DFT results

wurtzite AlN (P63mc), Sc on Al's site next to interstitial H, net spin 1 μB at charge 0 and 0 μB at charge -1 by HISS (remark: one charge is never the lowest (negative U); such barriers missed their lab check, and real ones can be far lower) → classical capture barrier from the configuration-coordinate curves (electron capture at charge 0) 1.20 eV, Marcus capture barrier (electron capture at charge 0) 1.51 eV, classical capture barrier from the configuration-coordinate curves (hole capture at charge -1) 0.59 eV, Marcus capture barrier (hole capture at charge -1) 0.22 eV
o-hafnium dioxide (Pca21), N-for-O substitution, 3-fold Hf-coordinated O site, mean distance 2.10 Å, total magnetic moment 1 μB for q = +2 and 0 μB for q = +1, metastable configuration for q = +1 by r2SCAN meta-GGA (remark: from an extrapolated curve; such barriers missed their lab check, and real ones can be far lower) → classical capture barrier from the configuration-coordinate curves (hole capture at charge +1) 0.01 eV
β-gallia (C2/m), defect pair of a C-for-O substitution and a missing O atom, first O site 3-coordinate by Ga, mean 1.91 Å, second O site 4-coordinate by Ga, mean 2.01 Å, spin-only moments 1 μB (charge +1) and 0 μB (charge 0), charge 0 in a higher-lying local minimum by r2SCAN meta-GGA (remark: one charge is never the lowest (negative U); a lower electronic state was found; the host also self-traps holes; from an extrapolated curve; such barriers missed their lab check, and real ones can be far lower) → classical capture barrier from the configuration-coordinate curves (hole capture at charge 0) 0.36 eV
α-Al2O3 (R-3c), N on O's site next to a vacancy of O, net spin 1 μB at charge 0 and 0 μB at charge -1 by HISS (remark: from an extrapolated curve; such barriers missed their lab check, and real ones can be far lower) → classical capture barrier from the configuration-coordinate curves (hole capture at charge -1) 2.33 eV
monoclinic ZrO2 (P21/c), Ga on Zr's site, net spin 1 μB at charge 0 and 0 μB at charge -1 by HISS (remark: the same atoms are lower as another defect; the carrier changes its orbital on the way; the host also self-traps holes; from an extrapolated curve; such barriers missed their lab check, and real ones can be far lower) → classical capture barrier from the configuration-coordinate curves (hole capture at charge -1) 0.01 eV
hexagonal gallium(III) nitride, defect pair of a Be-for-Ga substitution and a missing N atom, spin state with total moment 1 μB for defect charge +1 and 0 μB for defect charge 0 by HISS (remark: one charge is never the lowest (negative U); such barriers missed their lab check, and real ones can be far lower) → classical capture barrier from the configuration-coordinate curves (electron capture at charge +1) 0.69 eV, Marcus capture barrier (electron capture at charge +1) 0.65 eV, Marcus capture barrier (hole capture at charge 0) 0.02 eV
ordered Hf0.5Zr0.5O2 (Pc), Al-for-Hf substitution, spin state with total moment 1 μB for defect charge 0 and 0 μB for defect charge -1 by r2SCAN meta-GGA (remark: the same atoms are lower as another defect; the host also self-traps holes; from an extrapolated curve; such barriers missed their lab check, and real ones can be far lower) → classical capture barrier from the configuration-coordinate curves (hole capture at charge -1) 0.09 eV, Marcus capture barrier (hole capture at charge -1) 0.12 eV
rutile (titania), Re-for-Ti substitution, spin state with total moment 3 μB for defect charge 0 and 4 μB for defect charge -1 by DD-r2SCAN (remark: the spin is unsure; depends on the cell's size; from an extrapolated curve; such barriers missed their lab check, and real ones can be far lower) → classical capture barrier from the configuration-coordinate curves (electron capture at charge 0) 0.06 eV, Marcus capture barrier (electron capture at charge 0) 0.06 eV
α-quartz SiO2 (P3221), Ge on Si's site next to a vacancy of O, net spin 1 μB at charge +1 and 0 μB at charge 0, in a metastable form at charge +1 by DD-r2SCAN (remark: one charge is never the lowest (negative U); one vibration describes it poorly; such barriers missed their lab check, and real ones can be far lower) → classical capture barrier from the configuration-coordinate curves (hole capture at charge 0) 0.30 eV, Marcus capture barrier (hole capture at charge 0) 0.02 eV